## wurtzite aluminum nitride, defect pair of Zr incorporated on the Al sublattice and Ca incorporated on the Al sublattice (ZrAl–CaAl), defect charge +1, electron spin 1/2, point symmetry ~C1
r²SCAN on HSE06 geometries results
summed spin population Σρ(Al): -0.01 electrons
summed spin population Σρ(Ca): 0.05 electrons
summed spin population Σρ(N): 0.96 electrons
summed spin population Σρ(Zr): 0.00 electrons

## alpha-aluminum oxide, defect pair of Zn incorporated on the Al sublattice and Hf incorporated on the Al sublattice (ZnAl–HfAl), defect charge -1, electron spin 1/2, point symmetry ~C1
DD-PBE0 on HSE06 geometries results
summed spin population Σρ(Al): 0.04 electrons
summed spin population Σρ(Hf): 0.66 electrons
summed spin population Σρ(O): 0.29 electrons
summed spin population Σρ(Zn): 0.01 electrons